{"formula": "SrCaAu2Sb2", "sg": "P-3m1", "xc": "r²SCAN+rVV10", "average net Bader charge per Sr atom [e]": 1.45, "average net Bader charge per Ca atom [e]": 1.47, "average net Bader charge per Au atom [e]": -0.91, "average net Bader charge per Sb atom [e]": -0.54}
{"formula": "K3Np2TiS6 (potassium neptunium titanium sulfide)", "sg": "#12", "xc": "r2SCAN", "m*_DOS (electrons) [m0]": 0.66, "effective density of states in the conduction band at 300 K [cm^-3]": 1.3e+19, "energy offset of the next same-spin conduction band [eV]": 0.23, "separation between the spin-up and spin-down conduction band minima [eV]": 0.61, "hole effective mass [m0]": 1.6, "density of states effective mass of holes [m0]": 1.3}
{"formula": "LaScSn6", "sg": "P4/mmm", "xc": "r2SCAN", "density of electronic states at εF [per eV per atom]": 0.59}
{"formula": "PbVOF5", "sg": "Pbcm", "xc": "r2SCAN", "formation energy [eV/atom]": -2.8}
{"formula": "WPt5Cu2", "sg": "I4/mmm", "xc": "r2SCAN", "optical reflectivity R at 450 nm [%]": 63, "optical reflectivity R at 550 nm [%]": 62, "optical reflectivity R at 633 nm [%]": 65, "optical reflectivity R at 650 nm [%]": 65}
{"formula": "monoclinic InSe", "sg": "C2/m", "xc": "r²SCAN+rVV10", "hole effective mass mh* at 29° from [001] [m0]": 0.18, "hole effective mass along b [m0]": 0.39, "hole effective mass at 29 degrees from the direction perpendicular to the bc plane [m0]": 1.1, "measured": "InSe (hexagonal): hole mass = 0.5 m_e (in the basal plane)"}
{"formula": "La2Cu3GaSn4", "sg": "P-4m2", "xc": "r2SCAN", "ε2^inter(3 eV)": 15, "ε2^inter(5 eV)": 8.6}
{"formula": "Ag-Hf-Sn compound Ag2HfSn", "sg": "#123", "xc": "r2SCAN", "elastic modulus c11 [GPa]": 149, "elastic modulus c12 [GPa]": 122, "elastic modulus c13 [GPa]": 77.9, "elastic modulus c33 [GPa]": 126, "elastic modulus c44 [GPa]": 44.0, "elastic modulus c66 [GPa]": 87.2}
{"formula": "CoFeF4 (cobalt iron fluoride)", "sg": "#30", "xc": "r²SCAN+U", "average net Bader charge per Co atom [e]": 1.56, "average net Bader charge per Fe atom [e]": 1.61, "average net Bader charge per F atom [e]": -0.79}
{"formula": "SrTe2O5", "sg": "#14", "xc": "r2SCAN", "electric field gradient (EFG) Vzz at strontium nuclei [×10²¹ V/m²]": 3.91, "electric field gradient asymmetry η at the strontium nucleus": 0.87, "modulus of the strontium nuclear quadrupole coupling e²Qq/h [MHz]": 28.9, "highest pure quadrupole resonance frequency of strontium [MHz]": 4.50}
{"formula": "Cs3RbAg2As2 (cesium rubidium silver arsenide)", "sg": "#6", "xc": "r²SCAN+rVV10", "electron band mass [m0]": 0.42}
{"formula": "LiSrMoF6", "sg": "P312", "xc": "r²SCAN+U", "E_above_hull [meV/atom]": 4, "density ρ [g/cc]": 3.89}